Simulation summary

Formula; Space group; System; Functional; Remark; Calculated band gap [eV]
CsNaMg2Bi2; P4mm; -; AM05; -; 0.24
AuCd; R-3m; same cell size and shape as AuAg; HSE06; -; 0.00
Ta2TiWC3; R3m; -; HISS+SOC; -; 0.00
HfNbIn; I4mm; -; HSE03; -; 0.00
AcSeCl; F-43m; -; RS-DDH; -; 4.95
Ni5Sn; Cmmm; -; BLYP; -; 0.00
Ba2Bi2O5; P21/c; -; HSE06; -; 3.10
Pd9AlIn2; Immm; (001) plane strained biaxially by +2.4%, remaining dimensions unchanged; TM; -; 0.00
CsK2Bi; Fm-3m; same cell size and shape as CsK2Sb; PBEsol; -; 0.64
LaCu2Zn2; I4/mmm; (110)-plane biaxial strain: +2%; HSE06; -; 0.00
AgInZrTe3; P21/m; -; HSE12; -; 0.52
SnSi3; P-3m1; -; r2SCAN; doubtful: the gap is so narrow that the bands may be crossed or inverted; 0.11
Zn5S2Se2Te; I-4m2; -; HSE06; -; 2.09
Rh3Pd3Zn3In2Ga; Cmm2; -; PBEsol; -; 0.00
GdOBr; P4/nmm; -; DD-RSH-CAM; -; 3.00
Zn2Be3Te5; I-4m2; -; HSE06; -; 2.68
Ga2BP3; Cmc21; -; LC-ωPBE; -; 6.24
AlSCl; P21/m; -; HSE06+D3; -; 5.16
TeSe2; C2/m; (100) plane strained biaxially by -4.5%, remaining dimensions unchanged; HSE06+D3(BJ); -; 1.10
PbSiO4; C2221; -; LDA; doubtful: it relaxed to a cell whose proportions differ from the given one's by over 8%; 1.37
Au2In7Sn; P1; -; r2SCAN; -; 0.00
CaMnRhAsP; Imm2; -; optB86b-vdW; -; 0.00
PtSe; R3m; -; HSE06; -; 0.00
PtAg2CuAl4; P3m1; -; HSE06; -; 0.00